Crystal, Space group, Case, Theory, Remark, Work function φ [eV]
BiTl2K(110) slab, Fm-3m, 11.5 Å film, PBE+D3, doubtful, 3.06
1T-Nb2CS2, P-3m1, "sheet, 1 layer", PBE+D3(BJ), -, 5.54
ZrHfSi2(100) slab, Pmn2_1, 3.8 Å film, r2SCAN meta-GGA, doubtful, 3.99
Ti4VN5, Immm, "(001) surface, 22.2 Å film", DFT-LDA, -, 3.49